Electrons in thenardite (Na2SO4) [Fddd] was studied in HSE06 + SOC, where its maximum S²σ/τ at room temperature equals 3.0 ×10¹⁰ W/(m K² s), its maximum S²σ/τ at 600 K equals 8.5 ×10¹⁰ W/(m K² s) and its maximum S²σ/τ at 900 K equals 15 ×10¹⁰ W/(m K² s).
Within r2SCAN+rVV10, YBiSe$_{3}$ (yttrium bismuth selenide) [P2$_{1}$/m, no. 11] is found to have an ω$_{max}$ of 237 cm^-1, a highest zone-center longitudinal optical phonon frequency of 237 cm^-1, an average phonon frequency ⟨ω⟩ of 120 cm^-1, a first-moment Debye temperature of 230 K, a largest gap in the vibrational density of states (VDOS) of 0 cm^-1 and a zero-point energy correction of 22.3 meV per atom.
Sr$_{2}$TeF$_{2}$ [I4/mmm, no. 139] was studied in DFT-r2SCAN, where its high-frequency dielectric constant ε$_{∞}$ equals 4.13, its lattice contribution to the permittivity ε$_{latt}$ equals 7.30, its real part of the refractive index equals 2.03, its Δn equals 0.245, its below-gap reflectance equals 0.116 and its electronic polarizability volume equals 13.9 Å³ per formula unit.
Within DFT-r2SCAN, ordered Sr$_{0.5}$Ca$_{0.5}$O [R$\bar{3}$m, no. 166] (remark: without LO-TO splitting) is found to have a highest-frequency Γ mode without LO–TO splitting of 457 cm^-1.